[PBE] CeGaSb2 (C2221): magnetic moment = 0.18 μB per atom
[r2SCAN] BaPtP (P-6m2): magnetic moment = 0.00 μB per atom
[r2SCAN] Mg3ZnO4 (P2/c): magnetic moment = 0.00 μB per atom
[HSE06+D3] La2CsI5 (Cmcm): magnetic moment = 0.00 μB per atom
[r²SCAN+rVV10] BeMg3Se4 (P-43m): magnetic moment = 0.00 μB per atom
[r2SCAN] GaCdLu (P63mc): magnetic moment = 0.00 μB per atom
[r2SCAN] NaBePO4 (I-4): magnetic moment = 0.00 μB per atom
[PBE] Fe2Y8As9 (C2/m): magnetic moment = 0.00 μB per atom
[r2SCAN] UCo (I213): magnetic moment = 0.00 μB per atom
[r²SCAN+rVV10] AuRbSi4As4 (P2/m): magnetic moment = 0.00 μB per atom
[r2SCAN] RbNaIn2Te4 (Pc): magnetic moment = 0.00 μB per atom
[PBE] WLi2O4 (I-4): magnetic moment = 0.00 μB per atom
[r2SCAN] CuGeSiO5 (Imm2): magnetic moment = 0.00 μB per atom
[r2SCAN] CoPd2Be2 (I4/mmm): magnetic moment = 0.13 μB per atom
[r2SCAN] Pt3Fe13 (Pm-3m): magnetic moment = 2.44 μB per atom
[r2SCAN] ReCaN3 (Cc): magnetic moment = 0.00 μB per atom
[PBE] ErFeSi (P4/nmm) (remark: 4f moments left out): magnetic moment = 0.00 μB per atom
[PBE] GaTi3B2 (Pmmm): magnetic moment = 0.00 μB per atom
[r2SCAN] Fe2VS3 (C2/c): magnetic moment = 0.00 μB per atom
[r²SCAN+rVV10] CrFeCs2S4 (C2/m): magnetic moment = 0.00 μB per atom
[PBE] LuBi2O4I (P4/mmm): magnetic moment = 0.00 μB per atom
[r²SCAN+U] NiCuO2 (C2/m): magnetic moment = 0.00 μB per atom
[r2SCAN] CoScSi (P4/nmm): magnetic moment = 0.00 μB per atom
[PBE] TlBr (R-3): magnetic moment = 0.00 μB per atom
[r2SCAN] Ag4K3O8 (Cmmm): magnetic moment = 0.07 μB per atom
[r2SCAN] Al3NaCs2F12 (R-3m): magnetic moment = 0.00 μB per atom
[r²SCAN+U] NiF3 (P2/m): magnetic moment = 0.25 μB per atom
[PBE] BaCr(BO3)(CO3) (R3c): magnetic moment = 0.00 μB per atom
[r2SCAN] BaRa2TeO6 (R-3): magnetic moment = 0.00 μB per atom
[r2SCAN] LaCo2AsN (Cmcm): magnetic moment = 0.00 μB per atom
[r²SCAN+rVV10] MnMg3O4 (Pm-3m): magnetic moment = 0.00 μB per atom
[r2SCAN] ZnMg2Li3N3 (Imm2): magnetic moment = 0.00 μB per atom